Relaxed structures from a DFT study of Mg in place of Zn paired with Mg in place of Zn at the 180° domain wall on (21-30) in wurtzite ZnO

They can include metastable forms and reference structures, such as a clean host or a free molecule. Learned potentials proposed many of the starting structures, and made any amorphous part.

The defect with the wall at one place (Mg2O108Zn106), relaxed in r2SCAN+rVV10:
216
Lattice="10.3901 0 0 0 8.5351 0 -0.0003 3.0373 28.6637" pbc="T T T"
O 2.86 0.242 0.386
O 8.055 0.243 0.387
Zn 4.888 0.257 0.398
Zn 10.084 0.258 0.399
O 0.263 2.068 0.754
Zn 2.292 2.05 0.756
O 5.456 2.069 0.752
Zn 7.485 2.05 0.758
O 2.857 5.737 1.458
Zn 4.883 5.743 1.474
O 8.052 5.737 1.459
Zn 10.078 5.744 1.475
O 0.282 7.568 1.797
Zn 2.256 7.559 1.782
O 5.476 7.568 1.796
Zn 7.451 7.559 1.783
O 2.877 2.685 2.503
Zn 4.848 2.688 2.498
O 8.072 2.685 2.503
Zn 10.044 2.688 2.498
Zn 2.252 4.513 2.846
Zn 7.447 4.514 2.846
O 0.28 4.513 2.858
O 5.475 4.513 2.857
O 2.873 8.174 3.551
Zn 4.843 8.179 3.558
O 8.068 8.174 3.552
Zn 10.039 8.179 3.558
O 0.276 1.47 3.912
Zn 2.247 1.464 3.911
O 5.471 1.47 3.912
Zn 7.442 1.464 3.911
O 2.873 5.122 4.611
Zn 4.844 5.125 4.617
O 8.068 5.122 4.611
Zn 10.039 5.125 4.617
O 0.276 6.954 4.96
Zn 2.249 6.952 4.957
O 5.471 6.954 4.96
Zn 7.444 6.952 4.957
O 2.873 2.073 5.671
Zn 4.846 2.075 5.674
O 8.069 2.074 5.671
Zn 10.042 2.076 5.674
O 0.276 3.906 6.02
Zn 2.246 3.903 6.014
O 5.471 3.906 6.02
Zn 7.441 3.903 6.014
O 2.873 7.558 6.719
Zn 4.845 7.564 6.72
O 8.069 7.558 6.719
Zn 10.04 7.564 6.72
Zn 2.246 0.848 7.073
Zn 7.441 0.849 7.073
O 0.276 0.854 7.079
O 5.471 0.854 7.08
O 2.877 4.515 7.773
Zn 4.849 4.514 7.785
O 8.072 4.515 7.773
Zn 10.045 4.514 7.785
O 0.279 6.343 8.128
Zn 2.251 6.34 8.134
O 5.474 6.343 8.128
Zn 7.446 6.34 8.133
O 2.879 1.46 8.835
Zn 4.853 1.469 8.849
O 8.075 1.46 8.835
Zn 10.049 1.469 8.848
O 0.26 3.291 9.172
Zn 2.286 3.284 9.157
O 5.454 3.291 9.172
Zn 7.48 3.284 9.156
O 2.86 6.958 9.879
Zn 4.888 6.977 9.874
O 8.055 6.959 9.878
Zn 10.083 6.978 9.873
O 0.264 8.785 10.243
Zn 2.293 8.769 10.234
O 5.457 8.785 10.244
Zn 7.485 8.77 10.232
Zn 0.298 3.91 11.035
O 2.327 3.895 11.023
Zn 5.493 3.91 11.035
O 7.522 3.895 11.022
Zn 2.897 5.704 11.39
O 4.925 5.722 11.386
Zn 8.091 5.704 11.389
O 10.12 5.722 11.383
Zn 0.305 9.396 12.109
O 2.331 9.389 12.096
Zn 5.498 9.396 12.111
O 7.524 9.39 12.093
Zn 2.931 2.676 12.419
O 4.905 2.685 12.432
Zn 8.126 2.676 12.417
O 10.1 2.684 12.432
Zn 0.339 6.341 13.127
O 2.31 6.339 13.136
Zn 5.533 6.342 13.13
O 7.505 6.339 13.134
Zn 2.935 8.167 13.487
O 4.907 8.165 13.495
Zn 8.129 8.167 13.481
O 10.102 8.165 13.491
Zn 0.344 3.293 14.195
O 2.315 3.292 14.188
Zn 5.538 3.296 14.194
O 7.509 3.29 14.187
Zn 2.94 5.118 14.545
O 4.911 5.123 14.543
Zn 8.134 5.116 14.54
O 10.105 5.12 14.539
Zn 0.342 8.774 15.249
O 7.508 8.777 15.245
O 2.315 8.774 15.253
Zn 5.537 8.779 15.255
Zn 2.936 2.071 15.596
O 4.91 2.073 15.597
Zn 8.135 2.071 15.594
O 10.109 2.071 15.6
Zn 0.341 5.732 16.294
O 2.315 5.731 16.303
Zn 5.535 5.729 16.303
O 7.508 5.728 16.299
Zn 8.138 7.555 16.644
Zn 2.944 7.56 16.667
O 4.916 7.559 16.662
O 10.11 7.559 16.657
Zn 0.34 2.685 17.366
O 2.315 2.68 17.36
Zn 5.536 2.681 17.359
O 7.509 2.681 17.355
Zn 2.937 4.509 17.712
O 4.911 4.51 17.711
Zn 8.134 4.51 17.707
O 10.107 4.515 17.709
Mg 0.331 8.165 18.41
O 2.296 8.167 18.419
Zn 5.553 8.169 18.419
O 7.527 8.168 18.414
Zn 2.942 9.99 18.766
O 4.915 9.994 18.767
Zn 8.141 10.006 18.767
O 10.114 9.991 18.768
Zn 0.338 5.129 19.471
O 2.315 5.125 19.471
Zn 5.536 5.12 19.47
O 7.509 5.118 19.468
Zn 8.148 6.941 19.823
Zn 2.947 6.957 19.827
O 4.919 6.952 19.826
O 10.12 6.961 19.828
Zn 0.338 10.614 20.53
O 2.315 10.604 20.527
Zn 5.536 10.606 20.528
O 7.509 10.607 20.528
Zn 2.937 3.899 20.875
O 4.911 3.9 20.877
Zn 8.135 3.902 20.878
O 10.107 3.906 20.881
Mg 0.331 7.551 21.591
O 2.296 7.557 21.584
Zn 5.552 7.559 21.585
O 7.527 7.557 21.587
Zn 2.942 9.379 21.934
O 4.915 9.384 21.937
Zn 8.141 9.395 21.938
O 10.113 9.381 21.935
Zn 0.34 4.509 22.648
O 2.314 4.51 22.636
Zn 5.535 4.508 22.637
O 7.507 4.506 22.638
Zn 2.945 6.342 22.984
O 4.916 6.34 22.989
Zn 8.138 6.33 23.002
O 10.109 6.338 22.995
Zn 0.339 9.998 23.696
O 2.314 9.993 23.696
Zn 5.535 9.994 23.7
O 7.508 9.993 23.7
Zn 2.94 3.288 24.038
O 4.911 3.29 24.044
Zn 8.134 3.287 24.043
O 10.105 3.289 24.049
O 2.314 6.941 24.749
Zn 0.341 6.941 24.756
Zn 5.536 6.949 24.751
O 7.507 6.942 24.756
Zn 2.939 8.769 25.1
O 4.91 8.774 25.107
Zn 8.138 8.769 25.102
O 10.109 8.772 25.105
Zn 0.338 3.897 25.814
O 2.31 3.899 25.799
Zn 5.531 3.898 25.81
O 7.503 3.9 25.802
Zn 2.936 5.724 26.163
O 4.907 5.726 26.158
Zn 8.13 5.723 26.168
O 10.102 5.723 26.164
Zn 0.333 9.388 26.875
O 2.307 9.38 26.863
Zn 5.528 9.388 26.876
O 7.503 9.38 26.863
Zn 2.901 11.204 27.183
O 4.928 11.211 27.199
Zn 8.096 11.204 27.185
O 10.122 11.209 27.201
O 2.328 6.342 27.909
O 7.521 6.343 27.912
Zn 0.299 6.362 27.908
Zn 5.492 6.361 27.905
Zn 2.896 8.154 28.259
O 4.924 8.17 28.272
Zn 8.09 8.155 28.261
O 10.119 8.17 28.272

The defect with the wall at one place (Mg2O108Zn106), relaxed in r2SCAN+rVV10:
216
Lattice="10.3901 0 0 0 8.5351 0 -0.0003 3.0373 28.6637" pbc="T T T"
O 2.865 0.241 0.391
O 8.06 0.241 0.392
Zn 4.893 0.257 0.404
Zn 10.089 0.256 0.403
Zn 2.295 2.05 0.757
Zn 7.49 2.049 0.759
O 0.267 2.068 0.752
O 5.462 2.068 0.754
O 2.862 5.736 1.461
Zn 4.888 5.742 1.48
O 8.056 5.734 1.464
Zn 10.082 5.743 1.477
O 0.286 7.566 1.801
Zn 2.26 7.557 1.786
O 5.481 7.566 1.801
Zn 7.455 7.557 1.787
O 2.881 2.685 2.503
Zn 4.853 2.688 2.498
O 8.076 2.685 2.505
Zn 10.047 2.687 2.496
Zn 2.257 4.513 2.849
O 0.284 4.511 2.859
O 5.479 4.511 2.864
Zn 7.451 4.513 2.854
O 2.877 8.171 3.555
Zn 4.848 8.177 3.563
O 8.071 8.173 3.557
Zn 10.041 8.175 3.563
O 0.281 1.467 3.907
Zn 2.252 1.462 3.909
O 5.474 1.469 3.912
Zn 7.446 1.464 3.913
O 2.877 5.123 4.614
Zn 4.848 5.125 4.623
O 8.07 5.12 4.62
Zn 10.043 5.12 4.617
O 0.277 6.953 4.968
Zn 2.25 6.952 4.962
O 5.476 6.954 4.966
Zn 7.45 6.953 4.964
O 2.877 2.074 5.668
Zn 4.85 2.076 5.672
O 8.07 2.077 5.671
Zn 10.045 2.079 5.662
O 0.276 3.906 6.025
Zn 2.248 3.901 6.012
O 5.469 3.905 6.03
Zn 7.441 3.906 6.033
O 2.876 7.563 6.724
Zn 4.849 7.563 6.727
O 8.071 7.561 6.728
Zn 10.046 7.567 6.734
O 0.278 0.861 7.077
Zn 2.251 0.856 7.075
O 5.474 0.856 7.08
Zn 7.448 0.856 7.08
O 2.859 4.515 7.782
Zn 4.833 4.515 7.786
O 8.089 4.513 7.786
Mg 10.054 4.512 7.777
O 0.272 6.338 8.136
O 5.47 6.341 8.135
Zn 7.443 6.335 8.133
Zn 2.244 6.353 8.136
O 2.875 1.465 8.836
Zn 4.849 1.467 8.838
O 8.07 1.471 8.839
Zn 10.047 1.475 8.839
O 0.265 3.308 9.195
Zn 2.237 3.288 9.19
O 5.465 3.299 9.194
Zn 7.437 3.303 9.194
O 2.876 6.954 9.896
Zn 4.849 6.952 9.896
O 8.07 6.95 9.895
Zn 10.048 6.96 9.898
O 0.278 8.788 10.249
Zn 2.25 8.783 10.246
O 5.474 8.782 10.245
Zn 7.448 8.781 10.242
O 2.858 3.903 10.954
Zn 4.832 3.905 10.953
O 8.088 3.904 10.951
Mg 10.054 3.899 10.959
O 0.272 5.728 11.303
Zn 2.244 5.742 11.306
O 5.47 5.731 11.305
Zn 7.442 5.726 11.302
O 2.877 9.388 12.006
Zn 4.85 9.39 12.005
O 8.07 9.392 12.004
Zn 10.045 9.392 12.015
O 0.276 2.686 12.362
Zn 2.248 2.676 12.37
O 5.469 2.687 12.358
Zn 7.441 2.688 12.352
O 2.876 6.34 13.068
Zn 4.85 6.341 13.069
O 8.07 6.34 13.064
Zn 10.046 6.344 13.064
O 0.28 8.171 13.417
Zn 2.25 8.169 13.411
O 5.473 8.172 13.413
Zn 7.444 8.169 13.406
O 2.877 3.289 14.124
Zn 4.849 3.295 14.12
O 8.07 3.288 14.117
Zn 10.044 3.288 14.123
O 0.276 5.12 14.473
Zn 2.246 5.116 14.47
O 5.475 5.121 14.475
Zn 7.446 5.116 14.467
O 2.881 8.781 15.17
Zn 4.854 8.78 15.179
O 8.075 8.781 15.167
Zn 10.047 8.779 15.182
O 0.283 2.071 15.532
Zn 2.255 2.069 15.537
O 5.477 2.073 15.527
Zn 7.449 2.07 15.531
O 2.882 5.726 16.231
Zn 4.857 5.736 16.244
O 8.077 5.726 16.23
Zn 10.052 5.735 16.244
O 0.263 7.556 16.57
Zn 2.289 7.55 16.553
O 5.457 7.558 16.568
Zn 7.483 7.55 16.551
O 2.864 2.689 17.28
Zn 4.893 2.708 17.274
O 8.057 2.688 17.277
Zn 10.086 2.709 17.276
O 0.266 4.517 17.64
Zn 2.295 4.501 17.629
O 5.461 4.517 17.64
Zn 7.49 4.501 17.628
Zn 0.303 8.178 18.432
O 2.332 8.162 18.419
Zn 5.498 8.177 18.431
O 7.527 8.161 18.418
Zn 2.902 9.969 18.791
O 4.931 9.988 18.785
Zn 8.095 9.969 18.789
O 10.124 9.988 18.786
Zn 0.309 5.128 19.507
O 2.335 5.121 19.491
Zn 5.504 5.127 19.507
O 7.531 5.12 19.49
Zn 2.937 6.943 19.815
Zn 8.131 6.942 19.814
O 4.911 6.952 19.828
O 10.106 6.952 19.829
Zn 0.343 10.607 20.531
O 2.316 10.604 20.536
Zn 5.539 10.607 20.53
O 7.511 10.604 20.535
Zn 2.94 3.897 20.879
O 4.913 3.896 20.89
Zn 8.135 3.897 20.878
O 10.108 3.897 20.89
Zn 0.349 7.563 21.591
O 2.32 7.558 21.584
Zn 5.544 7.563 21.59
O 7.515 7.557 21.583
Zn 2.945 9.383 21.944
O 4.917 9.389 21.944
Zn 8.14 9.382 21.943
O 10.112 9.389 21.945
Zn 0.349 4.508 22.65
O 2.32 4.506 22.643
Zn 5.544 4.508 22.65
O 7.514 4.506 22.643
Zn 2.944 6.336 22.989
O 4.917 6.338 22.992
Zn 8.139 6.336 22.989
O 10.112 6.338 22.992
Zn 0.347 9.994 23.707
O 2.32 9.992 23.704
Zn 5.542 9.994 23.707
O 7.515 9.992 23.703
Zn 2.947 3.287 24.046
Zn 8.142 3.286 24.046
O 4.917 3.289 24.052
O 10.112 3.289 24.052
Zn 0.348 6.947 24.752
O 2.32 6.941 24.751
Zn 5.543 6.947 24.753
O 7.515 6.941 24.752
Zn 2.947 8.767 25.105
O 4.918 8.773 25.112
Zn 8.142 8.767 25.105
O 10.113 8.773 25.112
Zn 0.343 3.898 25.817
O 2.316 3.899 25.805
Zn 5.538 3.897 25.817
O 7.511 3.898 25.806
Zn 2.942 5.723 26.165
O 4.914 5.726 26.16
Zn 8.137 5.723 26.166
O 10.109 5.726 26.16
Zn 0.339 9.387 26.881
O 2.313 9.378 26.866
Zn 5.535 9.388 26.881
O 7.509 9.378 26.867
Zn 2.907 11.203 27.188
O 4.933 11.209 27.205
Zn 8.102 11.202 27.189
O 10.129 11.209 27.205
O 2.333 6.342 27.91
O 7.528 6.341 27.911
Zn 0.304 6.361 27.905
Zn 5.499 6.36 27.906
Zn 2.902 8.153 28.263
O 4.931 8.168 28.277
Zn 8.095 8.152 28.265
O 10.124 8.168 28.275

The defect with the wall at one place (Mg2O108Zn106), relaxed in r2SCAN+rVV10:
216
Lattice="10.3901 0 0 0 8.5351 0 -0.0003 3.0373 28.6637" pbc="T T T"
O 2.859 0.242 0.387
O 8.054 0.242 0.387
Zn 4.887 0.258 0.399
Zn 10.083 0.258 0.399
Zn 2.289 2.05 0.757
O 0.261 2.069 0.753
O 5.456 2.069 0.753
Zn 7.484 2.05 0.757
O 2.856 5.736 1.459
Zn 4.882 5.743 1.475
O 8.051 5.737 1.459
Zn 10.077 5.743 1.475
O 0.281 7.567 1.796
Zn 2.255 7.558 1.783
O 5.475 7.567 1.796
Zn 7.449 7.558 1.782
O 2.875 2.684 2.503
Zn 4.847 2.687 2.498
O 8.071 2.685 2.503
Zn 10.043 2.687 2.498
Zn 2.251 4.513 2.847
Zn 7.446 4.513 2.846
O 0.279 4.512 2.858
O 5.473 4.512 2.858
O 2.872 8.173 3.552
Zn 4.842 8.179 3.558
O 8.067 8.174 3.551
Zn 10.037 8.179 3.558
O 0.274 1.469 3.912
Zn 2.246 1.463 3.912
O 5.47 1.47 3.912
Zn 7.441 1.463 3.911
O 2.872 5.122 4.612
Zn 4.842 5.124 4.617
O 8.067 5.122 4.611
Zn 10.037 5.124 4.617
O 0.275 6.954 4.959
Zn 2.248 6.952 4.958
O 5.469 6.954 4.96
Zn 7.442 6.952 4.956
O 2.872 2.073 5.672
Zn 4.845 2.075 5.675
O 8.067 2.073 5.671
Zn 10.04 2.074 5.675
O 0.274 3.905 6.019
Zn 2.245 3.902 6.014
O 5.47 3.905 6.02
Zn 7.44 3.902 6.013
O 2.872 7.557 6.721
Zn 4.843 7.564 6.72
O 8.067 7.558 6.718
Zn 10.039 7.563 6.719
Zn 2.244 0.848 7.074
Zn 7.44 0.848 7.073
O 0.274 0.853 7.081
O 5.469 0.854 7.081
O 2.876 4.515 7.774
Zn 4.848 4.514 7.784
O 8.071 4.515 7.773
Zn 10.044 4.513 7.783
O 0.279 6.341 8.126
Zn 2.251 6.34 8.137
O 5.472 6.342 8.129
Zn 7.444 6.34 8.13
O 2.877 1.458 8.837
Zn 4.851 1.468 8.849
O 8.073 1.46 8.835
Zn 10.048 1.465 8.851
O 0.26 3.288 9.169
Zn 2.287 3.284 9.158
O 5.451 3.291 9.173
Zn 7.477 3.283 9.154
O 2.86 6.957 9.883
Zn 4.888 6.978 9.875
O 8.05 6.961 9.875
Zn 10.08 6.973 9.871
O 0.26 8.783 10.25
Zn 2.289 8.768 10.235
O 5.455 8.786 10.247
Zn 7.484 8.771 10.233
Zn 0.294 3.915 11.024
O 2.327 3.898 11.024
Zn 5.491 3.91 11.034
O 7.519 3.894 11.021
Zn 2.905 5.704 11.4
O 4.931 5.724 11.389
Zn 8.09 5.702 11.38
O 10.119 5.724 11.383
Zn 0.303 9.402 12.118
O 2.332 9.389 12.098
Zn 5.497 9.397 12.113
O 7.524 9.392 12.096
Zn 2.928 2.678 12.42
O 4.904 2.687 12.434
Zn 8.126 2.678 12.417
O 10.101 2.692 12.431
Mg 0.329 6.341 13.121
O 2.292 6.339 13.137
Zn 5.549 6.343 13.132
O 7.522 6.342 13.135
Zn 2.938 8.16 13.484
O 4.91 8.163 13.496
Zn 8.137 8.178 13.487
O 10.11 8.161 13.495
Zn 0.34 3.307 14.195
O 2.315 3.297 14.19
Zn 5.538 3.298 14.195
O 7.51 3.292 14.188
Zn 2.947 5.127 14.546
O 4.918 5.128 14.545
Zn 8.149 5.112 14.543
O 10.12 5.138 14.545
Zn 0.339 8.788 15.257
O 2.315 8.774 15.25
Zn 5.537 8.779 15.256
O 7.509 8.779 15.252
Zn 2.935 2.071 15.593
O 4.91 2.074 15.597
Zn 8.133 2.074 15.597
O 10.107 2.08 15.6
Mg 0.33 5.724 16.31
O 2.296 5.729 16.302
Zn 5.553 5.731 16.304
O 7.527 5.729 16.306
Zn 2.942 7.55 16.655
O 4.915 7.555 16.659
Zn 8.141 7.567 16.66
O 10.113 7.553 16.656
Zn 0.34 2.681 17.369
O 2.315 2.681 17.358
Zn 5.535 2.68 17.36
O 7.508 2.677 17.36
Zn 2.944 4.514 17.703
O 4.916 4.512 17.709
Zn 8.137 4.502 17.722
O 10.109 4.511 17.713
Zn 0.34 8.17 18.415
O 2.314 8.166 18.416
Zn 5.535 8.167 18.42
O 7.508 8.166 18.42
Zn 2.938 9.996 18.766
O 4.911 9.996 18.768
Zn 8.131 9.995 18.771
O 10.104 9.995 18.773
Zn 0.34 5.111 19.476
O 2.314 5.117 19.468
Zn 5.535 5.119 19.473
O 7.507 5.118 19.476
Zn 2.936 6.946 19.824
O 4.91 6.947 19.826
Zn 8.135 6.946 19.827
O 10.108 6.945 19.824
Zn 0.341 10.602 20.534
O 2.313 10.603 20.528
Zn 5.534 10.604 20.53
O 7.507 10.603 20.531
Zn 2.938 3.898 20.876
O 4.91 3.898 20.879
Zn 8.133 3.897 20.882
O 10.105 3.896 20.884
Zn 0.341 7.555 21.585
O 2.313 7.556 21.585
Zn 5.535 7.557 21.586
O 7.508 7.555 21.586
Zn 2.938 9.384 21.937
O 4.911 9.386 21.939
Zn 8.133 9.384 21.939
O 10.105 9.384 21.941
Zn 0.341 4.508 22.642
O 2.313 4.507 22.636
Zn 5.535 4.508 22.64
O 7.507 4.508 22.64
Zn 2.938 6.335 22.992
O 4.91 6.337 22.993
Zn 8.133 6.335 22.993
O 10.105 6.336 22.993
Zn 0.339 9.993 23.703
O 2.312 9.992 23.699
Zn 5.534 9.994 23.702
O 7.507 9.992 23.7
Zn 2.94 3.287 24.041
O 4.91 3.289 24.046
Zn 8.135 3.286 24.043
O 10.105 3.289 24.047
Zn 0.341 6.947 24.752
O 2.312 6.942 24.752
Zn 5.536 6.947 24.752
O 7.507 6.942 24.753
Zn 2.94 8.768 25.102
O 4.91 8.773 25.108
Zn 8.135 8.768 25.103
O 10.105 8.773 25.109
Zn 0.336 3.898 25.812
O 2.309 3.899 25.8
Zn 5.531 3.898 25.811
O 7.503 3.899 25.801
Zn 2.935 5.723 26.165
O 4.907 5.726 26.159
Zn 8.13 5.723 26.166
O 10.102 5.726 26.159
Zn 0.332 9.389 26.878
O 2.307 9.379 26.864
Zn 5.527 9.389 26.878
O 7.501 9.38 26.864
Zn 2.9 11.204 27.184
O 4.926 11.211 27.2
Zn 8.095 11.204 27.185
O 10.121 11.21 27.201
O 2.326 6.342 27.91
O 7.521 6.342 27.91
Zn 0.297 6.361 27.905
Zn 5.492 6.361 27.905
Zn 2.894 8.154 28.261
O 4.923 8.169 28.273
Zn 8.089 8.154 28.261
O 10.118 8.169 28.273

The defect with the wall at one place (Mg2O108Zn106), relaxed in r2SCAN+rVV10:
216
Lattice="10.3901 0 0 0 8.5351 0 -0.0003 3.0373 28.6637" pbc="T T T"
O 2.86 0.243 0.389
O 8.055 0.243 0.388
Zn 4.889 0.257 0.4
Zn 10.084 0.257 0.4
O 0.262 2.069 0.751
Zn 2.291 2.051 0.755
O 5.457 2.069 0.751
Zn 7.486 2.051 0.755
O 2.857 5.736 1.461
Zn 4.883 5.743 1.477
O 8.052 5.737 1.46
Zn 10.079 5.743 1.476
O 0.283 7.567 1.797
Zn 2.257 7.559 1.784
O 5.477 7.567 1.797
Zn 7.451 7.558 1.783
O 2.877 2.687 2.501
Zn 4.849 2.689 2.495
O 8.073 2.687 2.5
Zn 10.044 2.689 2.495
Zn 7.448 4.514 2.849
O 0.281 4.513 2.859
Zn 2.253 4.514 2.85
O 5.475 4.513 2.86
O 2.874 8.173 3.553
Zn 4.845 8.178 3.56
O 8.069 8.173 3.552
Zn 10.039 8.178 3.558
O 0.277 1.47 3.907
Zn 2.248 1.464 3.907
O 5.472 1.47 3.907
Zn 7.443 1.464 3.906
O 2.874 5.122 4.615
Zn 4.844 5.126 4.62
O 8.069 5.122 4.614
Zn 10.039 5.126 4.619
O 0.277 6.955 4.961
Zn 2.25 6.953 4.961
O 5.471 6.955 4.964
Zn 7.444 6.953 4.958
O 2.873 2.075 5.665
Zn 4.845 2.076 5.667
O 8.069 2.075 5.664
Zn 10.041 2.076 5.667
O 0.276 3.904 6.02
Zn 2.248 3.903 6.021
O 5.471 3.904 6.023
Zn 7.443 3.903 6.019
O 2.874 7.559 6.725
Zn 4.847 7.562 6.728
O 8.069 7.56 6.721
Zn 10.042 7.562 6.724
O 0.276 0.856 7.072
Zn 2.247 0.854 7.069
O 5.47 0.857 7.073
Zn 7.441 0.854 7.067
O 2.874 4.51 7.781
Zn 4.845 4.515 7.782
O 8.069 4.51 7.778
Zn 10.04 4.515 7.779
O 0.277 6.341 8.128
Zn 2.247 6.337 8.13
O 5.47 6.342 8.135
Zn 7.44 6.338 8.125
O 2.876 1.466 8.829
Zn 4.849 1.465 8.839
O 8.072 1.466 8.825
Zn 10.045 1.462 8.838
O 0.28 3.289 9.181
Zn 2.252 3.29 9.194
O 5.473 3.293 9.188
Zn 7.445 3.289 9.189
O 2.878 6.946 9.895
O 8.075 6.949 9.885
Zn 4.853 6.956 9.906
Zn 10.051 6.951 9.898
O 0.257 8.777 10.23
Zn 2.283 8.772 10.214
O 5.453 8.777 10.228
Zn 7.48 8.773 10.212
O 2.861 3.912 10.938
Zn 4.89 3.929 10.935
O 8.052 3.909 10.932
Zn 10.082 3.928 10.923
O 0.255 5.735 11.295
Zn 2.288 5.721 11.293
O 5.461 5.738 11.302
Zn 7.487 5.722 11.28
Zn 0.297 9.401 12.097
O 2.329 9.383 12.08
Zn 5.493 9.398 12.09
O 7.52 9.385 12.077
O 4.924 2.674 12.445
Zn 8.091 2.658 12.446
O 10.12 2.678 12.443
Zn 2.896 2.656 12.451
Mg 0.302 6.344 13.147
O 7.551 6.341 13.146
O 2.298 6.344 13.159
Zn 5.52 6.35 13.169
Zn 2.934 8.158 13.474
O 4.907 8.168 13.486
Zn 8.132 8.176 13.478
O 10.103 8.168 13.487
Zn 0.333 3.301 14.191
O 2.311 3.296 14.194
Zn 5.532 3.295 14.19
O 7.504 3.29 14.194
Zn 2.941 5.127 14.544
Zn 8.144 5.11 14.541
O 4.913 5.123 14.55
O 10.115 5.129 14.552
O 2.315 8.778 15.244
O 7.505 8.781 15.245
Zn 0.339 8.788 15.25
Zn 5.535 8.784 15.25
Zn 2.935 2.07 15.602
O 4.908 2.076 15.601
Zn 8.134 2.07 15.604
O 10.106 2.078 15.605
Mg 0.33 5.721 16.315
O 2.296 5.726 16.306
Zn 5.55 5.73 16.312
O 7.523 5.726 16.308
Zn 2.939 7.551 16.65
O 4.912 7.557 16.652
Zn 8.137 7.567 16.653
O 10.111 7.552 16.651
Zn 0.338 2.679 17.372
O 2.312 2.681 17.362
Zn 5.534 2.679 17.362
O 7.506 2.677 17.364
Zn 2.942 4.513 17.707
O 4.914 4.511 17.713
Zn 8.135 4.502 17.724
O 10.107 4.509 17.718
Zn 0.337 8.169 18.411
O 2.313 8.165 18.413
Zn 5.533 8.166 18.415
O 7.506 8.165 18.416
Zn 2.935 9.994 18.768
O 4.909 9.995 18.77
Zn 8.13 9.993 18.773
O 10.103 9.993 18.775
Zn 0.338 5.112 19.48
O 2.313 5.117 19.472
Zn 5.533 5.119 19.476
O 7.505 5.118 19.479
Zn 2.935 6.948 19.822
O 4.908 6.948 19.824
Zn 8.133 6.947 19.824
O 10.106 6.946 19.824
Zn 0.339 10.602 20.535
O 2.312 10.602 20.531
Zn 5.533 10.603 20.531
O 7.505 10.603 20.533
Zn 2.936 3.897 20.878
O 4.909 3.897 20.881
Zn 8.132 3.896 20.883
O 10.104 3.895 20.887
Zn 0.339 7.556 21.584
O 2.312 7.556 21.584
Zn 5.534 7.557 21.584
O 7.507 7.555 21.585
Zn 2.937 9.384 21.939
O 4.909 9.385 21.941
Zn 8.132 9.383 21.94
O 10.104 9.383 21.943
Zn 0.341 4.508 22.644
O 2.313 4.507 22.639
Zn 5.534 4.508 22.64
O 7.506 4.507 22.642
Zn 2.938 6.336 22.991
O 4.91 6.337 22.993
Zn 8.133 6.335 22.992
O 10.105 6.336 22.993
Zn 0.339 9.993 23.704
O 2.312 9.992 23.701
Zn 5.533 9.993 23.703
O 7.507 9.992 23.701
Zn 2.939 3.286 24.042
O 4.91 3.289 24.048
Zn 8.134 3.286 24.043
O 10.105 3.289 24.049
Zn 0.341 6.948 24.751
O 2.312 6.942 24.751
Zn 5.536 6.948 24.751
O 7.507 6.943 24.752
Zn 2.94 8.768 25.103
O 4.91 8.773 25.11
Zn 8.135 8.768 25.104
O 10.105 8.773 25.11
Zn 0.337 3.898 25.813
O 2.309 3.899 25.802
Zn 5.531 3.898 25.812
O 7.503 3.899 25.803
Zn 2.935 5.723 26.164
O 4.907 5.726 26.159
Zn 8.13 5.723 26.164
O 10.102 5.726 26.159
Zn 0.333 9.388 26.879
O 2.307 9.38 26.865
Zn 5.528 9.389 26.878
O 7.502 9.38 26.865
Zn 2.901 11.204 27.186
O 4.927 11.21 27.201
Zn 8.096 11.204 27.186
O 10.123 11.21 27.202
O 2.327 6.343 27.908
O 7.522 6.343 27.908
Zn 0.298 6.361 27.904
Zn 5.493 6.361 27.904
Zn 2.896 8.154 28.263
O 4.925 8.169 28.274
Zn 8.09 8.154 28.262
O 10.119 8.169 28.274
